Simulation summary

DFT-LDA predicts that IrPtB [P3̄m1] has a TDDFT absorption depth at 30.4 nm of 10.8 nm, a TDDFT absorption depth at 58.4 nm of 4.4 nm, a TDDFT reflectance at 30.4 nm of 2.81 % and a TDDFT reflectance at 58.4 nm of 33.7 %.
r2SCAN meta-GGA gives Ba₃GeO [R3̄c] a TDDFT absorption depth at 30.4 nm of 56.3 nm, a TDDFT absorption depth at 58.4 nm of 10.2 nm, a TDDFT reflectance at 30.4 nm of 0.59 % and a TDDFT reflectance at 58.4 nm of 5.1 %.
DFT-LDA gives MgBeCl₄ [I4̄] a TDDFT absorption depth at 30.4 nm of 386.9 nm, a TDDFT absorption depth at 58.4 nm of 12.7 nm, a TDDFT reflectance at 30.4 nm of 0.25 %, a TDDFT reflectance at 58.4 nm of 7.6 % and an absorption length ratio L_abs(30.4 nm)/L_abs(58.4 nm) of 30.4.
DFT-LDA predicts that lithium phosphide [Fm3̄m] has a TDDFT absorption depth at 30.4 nm of 693.6 nm, a TDDFT absorption depth at 58.4 nm of 66.3 nm, a TDDFT reflectance at 30.4 nm of 0.04 %, a TDDFT reflectance at 58.4 nm of 2.7 % and an absorption length ratio L_abs(30.4 nm)/L_abs(58.4 nm) of 10.5.
DFT-LDA gives A15 V₃Rh a TDDFT absorption depth at 30.4 nm of 14.6 nm, a TDDFT absorption depth at 58.4 nm of 6.8 nm, a TDDFT reflectance at 30.4 nm of 0.76 % and a TDDFT reflectance at 58.4 nm of 19.0 %.
DFT-LDA gives Nb₂W₃C₃N₂ [Amm2] a TDDFT absorption depth at 30.4 nm of 7.5 nm, a TDDFT absorption depth at 58.4 nm of 5.2 nm, a TDDFT reflectance at 30.4 nm of 3.47 % and a TDDFT reflectance at 58.4 nm of 32.2 %.
DFT-LDA predicts that MgSiAsP [I2₁2₁2₁] has a TDDFT absorption depth at 30.4 nm of 182.7 nm, a TDDFT absorption depth at 58.4 nm of 47.4 nm, a TDDFT reflectance at 30.4 nm of 0.08 %, a TDDFT reflectance at 58.4 nm of 3.8 % and an absorption length ratio L_abs(30.4 nm)/L_abs(58.4 nm) of 3.9.
DFT-LDA gives hydrogen chloride phase III a TDDFT absorption depth at 30.4 nm of 353.4 nm, a TDDFT absorption depth at 58.4 nm of 12.8 nm, a TDDFT reflectance at 30.4 nm of 0.23 %, a TDDFT reflectance at 58.4 nm of 6.0 % and an absorption length ratio L_abs(30.4 nm)/L_abs(58.4 nm) of 27.6.
DFT-LDA predicts that cesium hexachlorogermanate [Fm3̄m] has a TDDFT absorption depth at 30.4 nm of 139.5 nm, a TDDFT absorption depth at 58.4 nm of 10.2 nm, a TDDFT reflectance at 30.4 nm of 0.39 %, a TDDFT reflectance at 58.4 nm of 12.6 % and an absorption length ratio L_abs(30.4 nm)/L_abs(58.4 nm) of 13.7.
DFT-LDA predicts that Cs2NaCeCl6 [Fm-3m] has a TDDFT absorption depth at 30.4 nm of 106.0 nm, a TDDFT absorption depth at 58.4 nm of 13.7 nm, a TDDFT reflectance at 30.4 nm of 0.34 %, a TDDFT reflectance at 58.4 nm of 4.8 % and an absorption length ratio L_abs(30.4 nm)/L_abs(58.4 nm) of 7.7.
DFT-LDA predicts that MgAl2SiO6 [R3] has a TDDFT absorption depth at 30.4 nm of 22.5 nm, a TDDFT absorption depth at 58.4 nm of 5.5 nm, a TDDFT reflectance at 30.4 nm of 1.02 % and a TDDFT reflectance at 58.4 nm of 28.0 %.
DFT-LDA predicts that α-cuprous aluminum tetrachloride has a TDDFT absorption depth at 30.4 nm of 128.7 nm, a TDDFT absorption depth at 58.4 nm of 10.7 nm, a TDDFT reflectance at 30.4 nm of 0.29 %, a TDDFT reflectance at 58.4 nm of 7.8 % and an absorption length ratio L_abs(30.4 nm)/L_abs(58.4 nm) of 12.0.
DFT-LDA gives AlHS2 [Pmn21] a TDDFT absorption depth at 30.4 nm of 369.8 nm, a TDDFT absorption depth at 58.4 nm of 24.3 nm, a TDDFT reflectance at 30.4 nm of 0.18 %, a TDDFT reflectance at 58.4 nm of 6.7 % and an absorption length ratio L_abs(30.4 nm)/L_abs(58.4 nm) of 15.2.
DFT-LDA gives UHfZr₂N₄ [R3m] a TDDFT absorption depth at 30.4 nm of 7.7 nm, a TDDFT absorption depth at 58.4 nm of 8.5 nm, a TDDFT reflectance at 30.4 nm of 4.36 % and a TDDFT reflectance at 58.4 nm of 11.9 %.
DFT-LDA predicts that Tc₃C [R3̄m] has a TDDFT absorption depth at 30.4 nm of 12.8 nm, a TDDFT absorption depth at 58.4 nm of 4.5 nm, a TDDFT reflectance at 30.4 nm of 0.91 % and a TDDFT reflectance at 58.4 nm of 38.2 %.
DFT-LDA gives UIr₂B₂C [I4/mmm] a TDDFT absorption depth at 30.4 nm of 16.1 nm, a TDDFT absorption depth at 58.4 nm of 5.9 nm, a TDDFT reflectance at 30.4 nm of 2.32 % and a TDDFT reflectance at 58.4 nm of 19.5 %.